crystal & symmetry & case & theory & work function [eV] \\
\hline
Bi2In2S5 & P-3m1, No. 164 & (0001) surface plane & r2SCAN+rVV10 & 4.93 \\
PrMo2Si2C & P4/mmm, No. 123 & (1 0 3) surface plane & r2SCAN & 3.49 \\
CaLu2Co9 & R-3m, No. 166 & (10-11) surface plane & r2SCAN & 2.98 \\
Ti5Ru & C2/m, No. 12 & (4 0 -1) surface plane & r2SCAN & 3.56 \\
Zr4Cu3 & I4/mmm, No. 139 & (0 0 1) surface plane & r2SCAN & 4.40 \\
Pr2Rh2Cu & Cmce, No. 64 & (0 1 1) surface plane & r2SCAN & 3.00 \\
Ca2Pt2Ge & C2/c, No. 15 & (1 1 0) surface plane & r2SCAN & 2.41 \\
Na13Cd2 & P-1 & (1-10) surface & r2SCAN+rVV10 & 2.73 \\
Mn2ScO6 & P-31m, No. 162 & (0001) surface plane & r2SCAN & 7.48 \\
Sc2Fe3Al & R-3m, No. 166 & (01-15) surface plane & r2SCAN & 3.75 \\
Fe2CuGe2 & Pmma, No. 51 & (0 1 3) surface plane & r2SCAN & 4.57 \\
YPt2Zn4 & I4/mmm, No. 139 & (2 1 1) surface plane & r2SCAN & 4.22 \\
MgHf4N5 & I4/m & (100) surface & r2SCAN & 2.39 \\
KBa2O & Cmme, No. 67 & (0 1 0) surface plane & r2SCAN+rVV10 & 2.20 \\
Zr3N2 & R-3c & (11-20) surface & r2SCAN & 3.32 \\
MnCo5Al4 & R-3m & (10-17) surface & r2SCAN & 4.54 \\
Zr2NiAl3 & R-3m & (11-23) surface & r2SCAN & 4.02 \\
V6O13 & C2/m & (001) surface & r2SCAN & 5.24 \\
Mn3Sn2 & Pnma & (011) surface & r2SCAN & 4.27 \\
CaCuIn2 & Cmcm, No. 63 & (0 4 1) surface plane & PBEsol & 3.63 \\
RhPt3Sb8 & P2/m, No. 10 & (1 0 0) surface plane & r2SCAN+rVV10 & 4.77 \\
Fe2Al9 & P21/c, No. 14 & (1 0 -2) surface plane & r2SCAN & 4.13 \\
ZrBi & Cmcm, No. 63 & (0 4 1) surface plane & r2SCAN+D4 & 4.11 \\
VCoSb & F-43m, No. 216 & (1 1 0) surface plane & r2SCAN & 4.43 \\